Relaxed structures from a DFT study of Ni on In's site at the P core of the 90° Shockley partial in InP (F-43m)

They can include metastable forms and reference structures, such as a clean host or a free molecule. Learned potentials proposed many of the starting structures, and made any amorphous part.

The defect in the dipole's cell (In287NiP288, charge -2, net moment 1 μB), relaxed in r2SCAN:
576
Lattice="20.4103 -20.5032 0.021 22.9027 20.5032 -0.0398 0 0 16.707" pbc="T T T"
P 11.417 -10.669 0.022
P 21.145 -7.262 0.001
In 8.95 -6.366 0.016
In 30.674 -6.281 0
P 37.679 -3.929 -0.007
P 8.851 -3.811 0.014
In 3.958 -2.979 0.006
In 1.103 0.427 0.002
In 8.186 0.409 0.034
P 36.877 2.938 -0.005
P 22.081 2.985 -0.012
In 17.38 3.902 -0.006
P 17.44 6.446 0.004
P 24.604 6.411 -0.006
P 31.883 6.353 0.036
In 34.303 7.246 -0.008
In 19.833 7.281 -0.005
In 27.027 7.252 -0.001
P 12.635 9.809 -0.021
P 19.838 9.832 0.004
P 27.054 9.819 -0.006
In 15.029 10.64 0.031
In 22.233 10.69 -0.009
In 29.472 10.681 0.007
P 22.178 13.249 -0.015
P 29.439 13.246 -0.015
In 17.371 14.027 -0.005
In 24.582 14.101 -0.021
In 19.621 17.491 -0.032
P 3.529 -0.441 0.066
In 31.852 3.764 0.104
P 14.988 13.183 0.086
In 14.55 0.599 0.194
In 33.051 -3.103 0.299
P 33.922 -0.636 0.896
In 12.059 0.6 1.46
P 35.995 -0.629 1.739
P 12.756 -3.716 1.927
In 12.674 -6.295 2.029
In 29.669 -3.078 2.026
P 30.04 -0.507 1.985
In 25.416 0.418 1.963
In 40.841 0.445 2.04
P 11.426 3.042 2.012
In 28.184 3.788 2.049
In 6.756 3.902 2.03
In 13.786 3.951 2.045
In 9.065 7.295 2.027
In 23.215 17.508 2.049
P 22.837 20.056 2.046
P 17.623 -17.508 2.09
In 20.032 -16.648 2.094
P 19.913 -14.094 2.092
P 27.083 -14.057 2.065
In 15.027 -13.267 2.097
In 22.321 -13.237 2.09
P 15.037 -10.686 2.093
P 22.289 -10.683 2.087
P 29.446 -10.671 2.072
In 31.848 -9.858 2.076
In 10.214 -9.765 2.115
In 17.466 -9.822 2.093
In 24.691 -9.811 2.084
P 17.522 -7.255 2.098
P 24.727 -7.263 2.082
P 31.817 -7.324 2.059
P 10.231 -7.176 2.102
In 19.954 -6.401 2.088
In 27.133 -6.407 2.071
P 27.242 -3.859 2.062
P 5.219 -3.816 2.106
P 20.124 -3.843 2.09
In 36.484 -3.145 2.091
In 22.567 -2.976 2.053
In 7.644 -2.913 2.141
In 15.288 -2.924 2.057
P 15.91 -0.436 2.117
P 22.96 -0.431 2.054
In 4.781 0.432 2.13
In 18.288 0.424 2.105
P 4.392 2.978 2.07
P 18.511 2.983 2.082
P 25.72 2.977 2.059
In 35.529 3.713 2.079
In 20.908 3.849 2.081
P 35.507 6.316 2.068
P 21.006 6.409 2.086
P 28.248 6.37 2.078
P 13.836 6.484 2.078
In 30.676 7.23 2.128
In 16.243 7.269 2.093
In 23.409 7.273 2.083
P 16.237 9.813 2.114
P 23.435 9.835 2.083
P 30.706 9.817 2.095
In 18.628 10.663 2.094
In 25.847 10.692 2.081
P 18.576 13.215 2.093
P 25.809 13.256 2.072
In 20.96 14.084 2.076
In 28.225 14.126 2.076
P 20.829 16.641 2.057
In 34.2 -6.528 2.223
P 33.028 2.879 2.244
P 7.236 -0.375 2.252
P 34.14 -3.993 2.398
In 32.333 0.399 2.626
P 12.321 -0.415 3.853
In 28.838 0.406 4.017
In 37.068 0.419 3.981
In 26.112 -2.993 4.141
In 11.649 -2.881 4.087
P 26.447 -0.442 4.127
P 39.558 -0.438 4.057
P 14.922 2.981 4.12
P 36.844 2.968 4.147
P 7.875 3.106 4.14
In 24.519 3.844 4.148
In 39.28 3.835 4.13
In 10.267 3.946 4.11
P 10.255 6.485 4.117
P 24.431 16.646 4.143
In 19.621 17.523 4.132
P 21.227 -17.519 4.181
In 23.628 -16.658 4.183
P 16.275 -14.106 4.179
P 23.507 -14.106 4.178
In 18.696 -13.247 4.178
In 25.903 -13.244 4.171
P 11.421 -10.68 4.194
P 18.678 -10.686 4.177
P 25.855 -10.696 4.173
In 28.253 -9.86 4.167
In 13.834 -9.767 4.171
In 21.095 -9.828 4.174
P 21.144 -7.271 4.173
P 28.249 -7.325 4.171
P 13.863 -7.181 4.151
In 30.665 -6.582 4.18
In 16.316 -6.362 4.181
In 23.555 -6.4 4.166
In 9.029 -6.236 4.193
P 30.631 -4.065 4.164
P 37.687 -3.902 4.197
P 16.442 -3.799 4.187
P 23.696 -3.846 4.162
P 9.066 -3.629 4.199
In 3.932 -2.991 4.184
In 18.918 -2.967 4.17
P 3.535 -0.448 4.174
P 19.37 -0.434 4.233
In 1.13 0.432 4.151
In 14.719 0.407 4.193
In 21.808 0.428 4.17
P 29.358 2.938 4.183
P 22.095 2.984 4.164
In 17.315 3.832 4.162
P 31.879 6.346 4.241
P 17.406 6.392 4.181
P 24.62 6.412 4.163
In 19.803 7.248 4.173
In 34.306 7.233 4.163
In 12.649 7.306 4.165
In 27.042 7.266 4.161
P 12.629 9.844 4.166
P 19.823 9.805 4.178
P 27.081 9.841 4.163
In 15.04 10.622 4.211
In 22.219 10.673 4.172
In 29.501 10.729 4.174
P 22.168 13.232 4.164
P 29.508 13.313 4.158
In 17.379 14.046 4.187
In 24.57 14.089 4.158
In 31.847 3.759 4.328
P 15.014 13.159 4.263
In 8.36 0.589 4.381
In 32.917 -3.136 4.491
P 32.25 -0.639 5.118
In 10.847 0.592 5.65
P 30.174 -0.633 5.946
P 36.119 -0.503 6.134
In 40.811 0.429 6.146
In 29.586 -3.129 6.245
In 25.375 0.449 6.248
P 11.431 3.041 6.175
In 20.9 3.834 6.249
In 28.139 3.843 6.246
In 13.82 3.871 6.223
P 13.827 6.428 6.241
In 9.066 7.284 6.22
P 25.8 13.236 6.244
In 20.961 14.092 6.25
In 28.214 14.103 6.24
P 20.821 16.652 6.227
In 23.21 17.519 6.228
P 22.845 20.071 6.194
P 17.597 -17.519 6.262
In 20.015 -16.662 6.267
P 19.902 -14.104 6.27
P 27.081 -14.065 6.274
In 15.068 -13.224 6.268
In 22.312 -13.248 6.268
P 15.053 -10.656 6.256
P 22.279 -10.691 6.267
P 29.447 -10.677 6.26
In 31.851 -9.868 6.29
In 10.217 -9.767 6.281
In 17.481 -9.813 6.263
In 24.681 -9.823 6.259
P 17.532 -7.254 6.256
P 24.71 -7.273 6.262
P 31.837 -7.334 6.302
P 10.232 -7.178 6.278
In 19.961 -6.403 6.26
In 27.117 -6.445 6.264
In 12.674 -6.297 6.263
P 27.188 -3.893 6.258
P 5.198 -3.846 6.263
P 20.113 -3.848 6.253
P 12.747 -3.713 6.269
In 36.493 -3.054 6.277
In 22.543 -2.98 6.254
In 7.611 -2.921 6.264
In 15.26 -2.91 6.299
P 6.99 -0.433 6.315
P 22.961 -0.439 6.262
In 4.621 0.424 6.297
In 18.131 0.43 6.307
P 4.382 2.982 6.258
P 18.489 2.977 6.255
P 25.696 3 6.254
In 35.63 3.836 6.278
In 6.756 3.89 6.257
P 21.002 6.398 6.259
P 28.235 6.409 6.263
P 35.555 6.401 6.254
In 16.226 7.25 6.271
In 23.409 7.258 6.252
In 30.665 7.261 6.305
P 16.232 9.798 6.299
P 23.433 9.822 6.256
P 30.701 9.839 6.269
In 18.625 10.649 6.267
In 25.845 10.673 6.253
P 18.582 13.201 6.267
In 34.226 -6.526 6.371
P 15.664 -0.372 6.416
P 33.215 2.933 6.429
P 34.18 -3.985 6.497
In 33.829 0.447 6.823
P 10.575 -0.434 8.027
In 29.148 0.417 8.206
In 37.349 0.398 8.169
In 25.896 -13.196 8.347
P 25.873 -10.65 8.35
In 28.278 -9.808 8.347
P 13.896 -7.228 8.327
In 16.339 -6.393 8.35
P 16.494 -3.839 8.346
P 23.7 -3.838 8.348
In 11.273 -2.902 8.259
P 19.372 -0.452 8.345
P 39.74 -0.456 8.28
P 26.652 -0.436 8.262
In 21.783 0.432 8.335
P 36.874 2.935 8.348
P 7.934 2.983 8.323
P 22.08 2.985 8.344
P 29.395 2.969 8.315
P 15.001 3.114 8.334
In 39.285 3.85 8.325
In 10.294 3.9 8.275
In 17.381 3.901 8.348
In 24.503 3.853 8.347
P 10.253 6.445 8.302
P 24.603 6.413 8.35
In 34.304 7.249 8.347
In 12.65 7.269 8.332
In 19.833 7.28 8.349
In 22.234 10.69 8.345
P 22.177 13.249 8.339
P 29.439 13.246 8.339
In 24.582 14.1 8.333
P 24.449 16.658 8.315
In 19.62 17.489 8.327
P 21.216 -17.522 8.357
In 23.614 -16.657 8.361
P 16.279 -14.092 8.361
P 23.511 -14.099 8.357
In 18.7 -13.237 8.36
P 11.417 -10.667 8.375
P 18.676 -10.676 8.357
In 13.843 -9.799 8.352
In 21.094 -9.82 8.356
P 21.14 -7.262 8.355
P 28.3 -7.26 8.358
In 8.95 -6.366 8.369
In 23.555 -6.396 8.356
In 30.702 -6.42 8.383
P 30.766 -3.859 8.381
P 37.674 -3.929 8.363
P 8.852 -3.81 8.367
In 3.958 -2.98 8.36
In 18.947 -2.988 8.355
In 26.118 -2.968 8.354
P 3.529 -0.442 8.42
In 1.103 0.426 8.356
In 8.186 0.409 8.388
P 17.44 6.446 8.358
P 31.883 6.359 8.391
In 27.028 7.251 8.361
P 12.632 9.811 8.356
P 19.837 9.832 8.358
P 27.054 9.818 8.35
In 15.031 10.633 8.39
In 29.472 10.681 8.361
P 14.992 13.178 8.45
In 17.375 14.027 8.353
In 14.55 0.6 8.548
In 31.867 3.773 8.468
In 33.168 -3.095 8.66
P 33.923 -0.615 9.256
In 12.059 0.6 9.813
P 35.998 -0.636 10.092
P 12.757 -3.716 10.281
P 17.621 -17.508 10.442
In 20.031 -16.649 10.448
P 19.913 -14.094 10.446
P 27.083 -14.057 10.42
In 22.32 -13.238 10.444
P 15.038 -10.685 10.447
P 22.288 -10.684 10.441
P 29.444 -10.672 10.433
In 17.467 -9.822 10.449
In 24.689 -9.812 10.444
P 24.723 -7.264 10.441
In 19.953 -6.402 10.448
In 12.674 -6.295 10.383
P 27.233 -3.858 10.434
In 15.289 -2.925 10.412
P 30.058 -0.516 10.362
P 22.962 -0.432 10.414
In 25.419 0.422 10.366
In 40.838 0.444 10.395
P 4.392 2.978 10.423
P 11.425 3.042 10.366
P 18.511 2.983 10.436
P 25.721 2.979 10.421
In 35.529 3.716 10.435
In 20.908 3.848 10.438
In 6.756 3.901 10.384
In 13.786 3.951 10.401
P 35.509 6.319 10.422
P 21.007 6.409 10.44
P 28.249 6.369 10.442
P 13.836 6.484 10.438
In 9.065 7.295 10.383
In 16.243 7.268 10.448
In 23.41 7.273 10.44
P 23.435 9.835 10.437
P 30.706 9.818 10.449
In 18.628 10.663 10.448
In 25.847 10.691 10.437
P 25.809 13.255 10.426
In 20.96 14.083 10.431
In 28.225 14.125 10.43
P 20.828 16.64 10.414
In 23.215 17.508 10.404
P 22.835 20.056 10.4
In 15.028 -13.266 10.452
In 10.214 -9.764 10.469
In 31.841 -9.85 10.46
P 17.521 -7.255 10.452
P 31.809 -7.313 10.486
P 10.232 -7.175 10.456
In 27.128 -6.406 10.452
P 5.22 -3.816 10.459
P 20.119 -3.843 10.453
In 36.47 -3.157 10.469
In 29.656 -3.074 10.523
In 22.562 -2.976 10.453
In 7.644 -2.914 10.494
P 15.91 -0.437 10.47
In 4.781 0.432 10.484
In 18.288 0.424 10.462
In 28.186 3.787 10.452
In 30.677 7.231 10.488
P 16.238 9.812 10.473
P 18.576 13.215 10.451
In 34.2 -6.522 10.581
P 7.236 -0.375 10.605
P 33.034 2.88 10.6
P 34.119 -3.994 10.801
In 32.349 0.399 11.032
P 12.321 -0.416 12.206
In 37.061 0.418 12.342
In 11.649 -2.881 12.441
P 39.553 -0.438 12.41
P 21.227 -17.519 12.534
In 23.628 -16.657 12.537
P 16.276 -14.106 12.533
P 23.508 -14.105 12.532
In 18.696 -13.247 12.533
In 25.903 -13.24 12.526
P 11.421 -10.679 12.548
P 18.679 -10.687 12.531
P 25.858 -10.694 12.528
In 13.834 -9.766 12.526
In 21.096 -9.828 12.531
In 28.252 -9.84 12.525
P 21.145 -7.273 12.528
P 28.242 -7.315 12.541
P 13.863 -7.181 12.504
In 16.316 -6.362 12.536
In 23.555 -6.397 12.534
In 9.03 -6.236 12.547
P 23.737 -3.851 12.53
P 16.44 -3.799 12.543
In 3.933 -2.991 12.538
In 18.916 -2.968 12.532
P 26.469 -0.472 12.487
P 3.535 -0.447 12.528
In 28.888 0.326 12.478
In 1.129 0.432 12.505
In 14.719 0.405 12.547
In 21.811 0.427 12.533
P 14.923 2.978 12.473
P 22.096 2.983 12.519
P 36.845 2.968 12.501
P 7.875 3.107 12.495
In 17.315 3.832 12.516
In 24.522 3.841 12.514
In 39.28 3.835 12.483
In 10.266 3.946 12.465
P 17.407 6.391 12.535
P 24.62 6.411 12.519
P 10.254 6.486 12.473
In 19.804 7.248 12.527
In 34.307 7.233 12.518
In 12.647 7.309 12.524
In 27.043 7.266 12.523
P 12.628 9.846 12.535
P 19.824 9.805 12.532
P 27.081 9.841 12.519
In 22.22 10.674 12.525
In 29.501 10.729 12.528
P 22.169 13.233 12.518
P 29.508 13.313 12.512
In 17.373 14.045 12.545
In 24.571 14.09 12.512
P 24.433 16.646 12.496
In 19.617 17.524 12.488
In 30.617 -6.432 12.566
P 37.686 -3.903 12.564
P 9.066 -3.629 12.552
In 26.194 -3.042 12.608
P 19.372 -0.434 12.588
P 29.378 2.894 12.555
P 31.882 6.345 12.596
In 15.038 10.628 12.568
P 15.008 13.163 12.624
P 30.452 -3.926 12.745
In 8.359 0.589 12.735
In 31.848 3.756 12.69
In 32.809 -3.135 12.889
P 32.226 -0.634 13.481
In 10.846 0.592 14.004
P 30.141 -0.961 14.296
P 36.114 -0.5 14.494
In 40.808 0.43 14.5
P 11.431 3.04 14.528
P 22.843 20.072 14.547
P 17.598 -17.518 14.615
In 20.015 -16.66 14.62
P 19.904 -14.102 14.623
P 27.083 -14.062 14.627
In 15.069 -13.223 14.622
In 22.314 -13.244 14.621
P 15.054 -10.655 14.61
P 22.287 -10.687 14.621
P 29.446 -10.671 14.613
In 10.216 -9.768 14.635
In 17.482 -9.812 14.617
In 24.689 -9.807 14.612
In 31.837 -9.824 14.641
P 17.533 -7.253 14.61
P 24.731 -7.262 14.615
P 10.231 -7.179 14.632
In 19.962 -6.403 14.614
In 12.673 -6.298 14.617
In 27.123 -6.341 14.62
P 5.199 -3.846 14.616
P 20.122 -3.849 14.608
P 27.513 -3.842 14.6
P 12.745 -3.713 14.623
Ni 29.613 -3.098 14.629
In 36.461 -3.053 14.631
In 22.561 -2.992 14.609
In 7.611 -2.92 14.617
P 22.97 -0.446 14.615
In 25.396 0.427 14.602
P 4.382 2.983 14.611
P 18.488 2.977 14.609
P 25.706 2.987 14.608
In 20.899 3.834 14.603
In 28.157 3.824 14.607
In 35.63 3.836 14.633
In 6.757 3.893 14.61
In 13.821 3.867 14.575
P 13.83 6.423 14.592
P 21.002 6.398 14.612
P 28.239 6.396 14.617
P 35.557 6.402 14.607
In 9.066 7.293 14.574
In 16.226 7.252 14.624
In 23.408 7.259 14.606
P 23.433 9.823 14.61
P 30.701 9.837 14.623
In 18.626 10.649 14.62
In 25.845 10.675 14.606
P 18.583 13.2 14.621
P 25.8 13.238 14.597
In 20.96 14.092 14.603
In 28.214 14.103 14.594
P 20.825 16.652 14.579
In 23.212 17.521 14.581
P 31.807 -7.294 14.652
In 34.2 -6.506 14.723
In 15.256 -2.91 14.653
P 6.99 -0.433 14.669
In 4.621 0.426 14.651
In 18.13 0.43 14.66
In 30.664 7.258 14.659
P 16.234 9.799 14.652
P 15.664 -0.373 14.77
P 33.222 2.933 14.785
P 34.152 -3.972 14.858
In 33.81 0.435 15.167
P 10.575 -0.434 16.381
In 29.199 0.316 16.42
P 30.649 -3.731 16.517
In 37.347 0.401 16.522
In 26.216 -3.016 16.594
In 11.271 -2.902 16.613
P 26.67 -0.459 16.613
P 39.74 -0.454 16.635
In 10.294 3.901 16.628
P 21.217 -17.521 16.71
In 23.615 -16.654 16.714
P 16.28 -14.091 16.715
P 23.514 -14.096 16.71
In 18.701 -13.236 16.713
In 25.898 -13.189 16.699
P 18.678 -10.675 16.71
P 25.88 -10.645 16.702
In 13.842 -9.8 16.705
In 21.096 -9.819 16.707
In 28.282 -9.783 16.696
P 13.896 -7.228 16.681
P 28.308 -7.244 16.696
In 16.339 -6.393 16.703
In 23.56 -6.392 16.696
P 16.493 -3.84 16.698
P 23.754 -3.841 16.685
In 18.946 -2.988 16.701
P 19.372 -0.452 16.697
In 21.784 0.431 16.678
P 29.405 2.908 16.657
P 7.934 2.984 16.676
P 15.002 3.112 16.687
In 24.506 3.849 16.689
In 39.286 3.851 16.679
P 10.253 6.446 16.654
In 12.65 7.27 16.677
P 24.45 16.659 16.668
